Within DFT (PBEsol), BiCoLa$_{4}$Sb (Amm2, No. 38) is found to have a mean distance from Sb to its 16 nearest neighbours of 3.808 Å.